DFT results

formula, space group, functional, result, experiment
CaPdIn2, "Cmcm, No. 63", r2SCAN, elastic tensor component C44 31.5 GPa; elastic tensor component C55 52.7 GPa; elastic tensor component C66 24.8 GPa, -
BiV5O10, "C2/m, No. 12", r2SCAN+U, nearest-neighbour V–O distance 1.77 angstrom; nearest-neighbour Bi–O distance 2.42 angstrom, -
Mn4Co8GeSi3, "R-3m, No. 166", r2SCAN, "plasma frequency 4.44 eV; vF,rms 5.57 ×10⁵ m/s; resistivity–mean free path product (ρλ) 14.6 ×10⁻¹⁶ Ω m²; lowest plasma frequency ωp 4.11 eV; maximum Drude plasma frequency 4.59 eV; ρ × λ (best axis) 13.6 ×10⁻¹⁶ Ω m²", -
Zr2Br3Cl, Pmn21, r2SCAN+rVV10, nearest-neighbour Zr–Cl distance 2.67 angstrom; nearest-neighbour Zr–Br distance 2.74 angstrom, -
Fe3Si, "I4/mmm, No. 139", r2SCAN + spin-orbit coupling, MAE/V -0.67 MJ/m³; magnetocrystalline energy -0.064 meV per magnetic atom; spin magnetization 1.86 T, "Fe3Si (D0_3 (AlFe3 type), Fm-3m): magnetic anisotropy constant 0.0108 MJ/m³ (0 K); Fe3Si (Fm-3m): saturation magnetisation 1.24 T"
LiEr2(SO4)2F3, "Pbcn, No. 60", r2SCAN shifted to the HSE06 gap, long-wavelength refractive index 1.63; electronic part of the relative permittivity (εel) 2.66; index of refraction n for 589 nm light 1.64; long-wavelength birefringence 0.010; birefringence (λ = 589 nm) 0.010; νd 84, -
CaPdPtGa2, "I-4m2, No. 119", r2SCAN, elastic tensor component C11 109 GPa; elastic tensor component C12 70.5 GPa; elastic tensor component C13 87.3 GPa; elastic tensor component C33 143 GPa; elastic tensor component C44 43.5 GPa; elastic tensor component C66 19.6 GPa, -
Ca2MgFeO6, "C2/m, No. 12", HSE06, calculated bandgap Eg for a single spin orientation 2.94 eV, -
Ti2IrPdGa2, "P-6m2, No. 187", r2SCAN, average Ti Bader charge 1.32 e; average Ir Bader charge -1.70 e; average Pd Bader charge -1.10 e; average Ga Bader charge 0.09 e, -
TlOsO4, "I41/a, No. 88", r2SCAN, absolute value of the spin moment μS at the Os site (SOC included) 0.28 μB, -
Zr4Os2N, "Fd-3m, No. 227", r2SCAN, unscreened intraband plasma energy 1.61 eV; lowest volume plasmon energy Ep 15.42 eV; solar absorptivity of the opaque material 42 %; daylight transmission at 10 nm thickness 17 %; mean interband ε″ (800–2500 nm) 42, -
lanarkite (Pb2O(SO4)), -, r2SCAN, "density of states effective mass for electrons 0.64 m0; Nc at 300 K 1.3e+19 cm⁻³; E_CB2 − E_CB1 0.88 eV; mh* 2.6 m0; m*_DOS,h 6.3 m0; valence-band effective DOS at 300 K 3.9e+20 cm⁻³", -